Within scalar-relativistic r²SCAN, the Li–F pair (neutral atoms, isolated) (lowest-lying electronic state obtained) is found to have an E_HOMO at R = 1.2 Å of -6.99 eV.
Within r²SCAN-D4/SMD//B3LYP-D4 with 12 explicit outer waters, the aqueous half-reaction [Ir(OH)3(H2O)3]⁺ + H⁺ + e⁻ ⇌ [Ir(OH)2(H2O)4]⁺ (remark: the method's mean absolute error on like measurements is 0.30 V) is found to have a standard redox potential (vs. SHE) of 0.56 V.
The substitutional-interstitial Ta-N pair (Ta on the Cu site) in copper (space group Fm-3m) (108 atoms in the defect-free supercell) was studied in RPBE on rescaled r²SCAN geometries (remark: not checked against measurements), where its binding energy E_b in the most energetically favorable arrangement identified (positive values indicate attraction) equals 1.395 eV.
12.5 cat.% Y-doped tetragonal (P42/nmc) ZrO2 with charge-compensating vacancies on 3.12% of the oxygen sites and the dopants filling consecutive cation planes perpendicular to the c axis of the polar phase (Zr28Y4O62 periodic cell, no epitaxial constraint, relaxed lattice) was studied in HSE06 on r²SCAN+rVV10 geometries (remark: not checked against measurements; the polar phase is strongly distorted), where its highest occupied electronic level measured from that of the polar Pca2_1 structure, with energies lined up at the anions equals -0.18 eV and its conduction-band-minimum shift from the polar Pca21 phase's value, anion-aligned equals 0.22 eV.
Within DFT-PBEsol, the 180° domain wall on (010) in polar orthorhombic (Pca21) Hf0.5Zr0.5O2 (with the tetragonal pattern reversed and the polar layers in register, which is locally Pbca, cations ordered in planes that alternate along c, at -3% biaxial strain across the polar axis) (remark: not checked against measurements; a lower form on the path isn't counted) is found to have a domain-wall energy of -79.2 mJ/m² and a barrier for the whole domain wall to move one step, with oxygen crossing the cation plane of 166.6 mJ/m².
Co adatom on freestanding h-BN (monolayer) with a four-atom pore, made by removing one N and its three neighbours, with each of the 6 rim atoms capped by a single H (adsorption minimum, periodically repeated 74-atom sheet) was studied in r²SCAN+rVV10, where its highest occupied level relative to vacuum on the atom side equals -4.06 eV and its LUMO energy relative to the vacuum level on the atom's side equals -2.23 eV.
Within rev-vdW-DF2//r²SCAN+rVV10, the reaction OH(surface) + HBr(g) → Br(surface) + H2O(g) on hydroxylated monoclinic ZrO2(-111), with 4.5 bridging OH per nm², after replacing 1.5 OH per nm² by Br (1.33 nm² cell) (remark: not checked against measurements) is found to have an average reaction energy from zero to this coverage of -0.64 eV and a mean energy of reaction for raising the coverage from 0.8 per nm² to this value of -0.61 eV.
the reaction CH2C(C)CHC* → CH2CCHC* + C* on Ru(0001) was studied in r²SCAN+rVV10//rev-vdW-DF2 (remark: not checked against measurements), where its surface reaction energy ΔE, each adsorbate in its own cell equals 0.06 eV.
Within DFT-r2SCAN, the molecular O2 interstitial defect in amorphous InZnO (In/Zn = 2/1) (charge -2, as a peroxide ion, with O bonded to In at 2.22 Å, Zn at 2.27 Å, Zn at 2.29 Å, and O bonded to Zn at 2.21 Å, In at 2.25 Å, In at 2.44 Å) (remark: a learned potential made the glass) is found to have an interatomic distance in the O–O bond of 1.513 angstrom, a wavenumber of the highest harmonic normal mode of the defect in a frozen host of 792 cm^-1 and an average Bader charge of those O atoms of -0.72 e.
Within transition-state theory on rev-vdW-DF2//r²SCAN+rVV10, the reaction O-H* + hexyne → O-(hexyne·H)* (hexyne = 3-hexyne) on model SiOCH: methylated a-SiO2, 2.8 Si-CH3 nm⁻², 1.4 OH nm⁻² (1.45 nm² supercell, gas pressure 10 Pa) (remark: this method missed its lab check on sticking probabilities; one patch of a glass that a learned potential made; the slab may have a lower form) is found to have an Arrhenius activation energy at 250 °C, relative to the adsorbed state of 1.78 eV, a log10 of the rate constant from the adsorbed state in s⁻¹ at 250 °C of -5.6, a log10 of the back-reaction rate constant in s⁻¹ at 250 °C of -11.2 and a log10 of the reaction probability at 250 °C of -16.3.
Within HSE06 on r²SCAN geometries, an O atom (bonded to 3 In and 1 Zn at 1.96 to 2.36 Å) in amorphous multicomponent oxide with In, Ga and Zn cations in a mole ratio of 2:2:1 (quenched, defect-free, sample ID 7) (remark: such values missed their lab check; a learned potential made the glass) is found to have a ¹⁷O QCC (C_Q) of -3.38 MHz.
Within DFT (LDA), Mg,Nb-codoped polar orthorhombic ZrO2 (Pca2₁) with 3.12% Mg and 6.25% Nb on the cation sites (stress-free, one Zr29Nb2MgO64 SQS, monodomain, 1 = long axis, 3 = polarization direction with fluorite as the nonpolar reference) (remark: not checked against measurements) is found to have a piezoelectric charge coefficient (d33) of -3.5 pm/V, a piezoelectric charge coefficient (d31) of -1.3 pm/V, a piezoelectric charge coefficient (d32) of -2.9 pm/V, a piezoelectric charge coefficient (d15) of -2.3 pm/V, a piezoelectric charge coefficient (d24) of 9.5 pm/V and a d33,f of a substrate-clamped film along the c axis of -4.90 pm/V.